We ran LDA on the (101) facet of tetragonal Sc2Sb (P4/nmm, No. 129) (14.7 Å thick film) and found that its vacuum work function is 2.94 eV.
We ran MS-PBEl on the (110) facet of tetragonal YScPd2 (P4/mmm, No. 123) (9.5 Å thick film) and found that its vacuum work function is 3.13 eV.
We ran MS0 on the (110) surface of La5YAg4 (P4/mmm) (10.6 Å film) and found that its vacuum work function is 2.77 eV.
When the (100) facet of tetragonal YScGa (P4/nmm, No. 129) (10.6 Å thick film) is calculated with PBEsol, the vacuum work function is 3.15 eV.